Task: estimate the PET-OMAD-S (machine-learned potential) result for B5AlP5As [P3m1].
Answer: Hill shear modulus 93.63 GPa, Hill-averaged Young's modulus 227.9 GPa, C11 254.4 GPa, C12 65.55 GPa, C13 56.43 GPa and C33 353.2 GPa

Task: estimate the MACE-MPA-0 (machine-learned potential) result for Ag<sub>2</sub>ScAlSTe<sub>3</sub> [P1, No. 1].
Answer: lowest optical-branch frequency at the BZ center (negative for an imaginary mode) 24.18 1/cm